Calculated properties

HfTiO4 (I41md), +3.6% uniaxial strain along [001] | HSE06 (remark: without LO-TO splitting) | highest zone-center phonon 819 cm-1
HgSe2TeZn2 (Cm), +1.5% shear strain between [100] and [010] | PET-MAD-S 1.6 (machine-learned potential) (remark: without LO-TO splitting) | highest zone-center phonon 211 cm-1
BaTe (P63/mmc), at 1.5 GPa | r²SCAN (remark: without LO-TO splitting) | highest zone-center phonon 127 cm-1
SeTi (P63/mmc) | HSE06 (remark: without LO-TO splitting) | highest zone-center phonon 279 cm-1
YAuAgMg (F-43m) | WC (remark: without LO-TO splitting) | highest zone-center phonon 244 cm-1
IrLu2Ni3 (R-3m) | SevenNet-0 (machine-learned potential) (remark: without LO-TO splitting) | highest zone-center phonon 242 cm-1
NiPd2 (I4/mmm), +3% uniaxial strain along [001], other dimensions held | SevenNet-l3i5 (machine-learned potential) (remark: doubtful: it relaxed to a cell whose proportions differ from the given one's by over 8%; without LO-TO splitting) | highest zone-center phonon 230 cm-1
BaLaZn2Ga2 (P-3m1) | PBEsol (remark: without LO-TO splitting) | highest zone-center phonon 182 cm-1